First-principles data

- BaZnP [C2/m, #12], (110) face, thickness t = 11.7 Å: HSEsol+SOC (remark: doubtful: this k-mesh is coarse for a metal) electron affinity (EA) 2.24 eV
- Cu2Ge3O8 [C2/m], (110) surface, 9.7 Å film: HLE16 (remark: not the ground state) electron affinity (EA) 8.02 eV